Calculated properties

* Ni3Sn-type Ti3In, Ti-site Cd, 1 in 18: r2SCAN+SOC mean density of states in a window of roughly ±0.4 eV centred on EF 1.124 states/eV per atom
* MgNi6Ge6 in #191, (10-11) facet, 11.4 Å film: vdW-DF3-opt1 mean density of states in a window of roughly ±0.2 eV centred on EF 0.494 states/eV per atom
* Ga2Te5 in #87, Ga-site Pd, 1 in 8: PBEsol+DMFT largest lasting magnetic moment of any d shell in the paramagnetic regime 0.086 μB, largest equal-time local magnetic moment of any d shell 0.650 μB
* NiV2Se4 in #12, (010) facet, 6.7 Å film: DFT-PBEsol work function Φ 4.97 eV
* SiC2N4 in #224, Si-site Mo, 1 in 8: HISS (remark: doubtful) computed largest energy gap near the Fermi level 3.058 eV
* ScHfZr5Ti in #38: DFT-PBEsol ΔHf 0.01 eV/atom
* SbSe in #12, 2D sheet, 3 layers: r2SCAN+D3(BJ) cleavage energy Ecl 0.39 J/m²
* NbCuAl2 in #123, Cu-site Pd, 1 in 8: DFT (LDA) (remark: doubtful: it includes the strain energy of another functional's geometry) substitution energy -0.81 eV